Computed values

gaseous IrMe(CO)2, name: dicarbonyl(methyl)iridium
functional: binary-encounter-Bethe (BEB) theory on Hartree-Fock orbitals with an ωB97M-V threshold
remark: not checked against measurements; Hartree-Fock's electronic state may differ from DFT's
maximum total electron-impact ionization cross section: 14.0 Å²
peak position of the electron-impact ionization cross section: 82 eV

gaseous Ti(NH2)4, name: tetraamidotitanium
functional: binary-encounter-Bethe (BEB) theory on Hartree-Fock orbitals with an ωB97M-V threshold
remark: not checked against measurements; Hartree-Fock's electronic state may differ from DFT's
maximum total electron-impact ionization cross section: 14.4 Å²
peak position of the electron-impact ionization cross section: 78 eV

gaseous Ta(allyl)Cl4, name: (allyl)tetrachlorotantalum
functional: binary-encounter-Bethe (BEB) theory on Hartree-Fock orbitals with an ωB97M-V threshold
remark: not checked against measurements; Hartree-Fock's electronic state may differ from DFT's
maximum total electron-impact ionization cross section: 22.6 Å²
peak position of the electron-impact ionization cross section: 73 eV

gaseous Sn(tBu), name: (tert-butyl)tin
functional: binary-encounter-Bethe (BEB) theory on Hartree-Fock orbitals with an ωB97M-V threshold
remark: not checked against measurements
maximum total electron-impact ionization cross section: 15.7 Å²
peak position of the electron-impact ionization cross section: 63 eV

gaseous SnMeF2, name: difluoro(methyl)tin
functional: binary-encounter-Bethe (BEB) theory on Hartree-Fock orbitals with an ωB97M-V threshold
remark: not checked against measurements
maximum total electron-impact ionization cross section: 7.72 Å²
peak position of the electron-impact ionization cross section: 90 eV

gaseous Mo(NH2)2, name: diamidomolybdenum
functional: binary-encounter-Bethe (BEB) theory on Hartree-Fock orbitals with an ωB97M-V threshold
remark: not checked against measurements; Hartree-Fock's electronic state may differ from DFT's
maximum total electron-impact ionization cross section: 10.7 Å²
peak position of the electron-impact ionization cross section: 72 eV

gaseous MoO(acac), name: (acetylacetonato)oxomolybdenum
functional: binary-encounter-Bethe (BEB) theory on Hartree-Fock orbitals with an ωB97M-V threshold
remark: not checked against measurements; Hartree-Fock's electronic state may differ from DFT's; a ground state's spin is unsure
maximum total electron-impact ionization cross section: 19.5 Å²
peak position of the electron-impact ionization cross section: 84 eV

gaseous MoOCl3, name: trichlorooxomolybdenum
functional: binary-encounter-Bethe (BEB) theory on Hartree-Fock orbitals with an ωB97M-V threshold
remark: not checked against measurements; Hartree-Fock's electronic state may differ from DFT's
maximum total electron-impact ionization cross section: 13.4 Å²
peak position of the electron-impact ionization cross section: 78 eV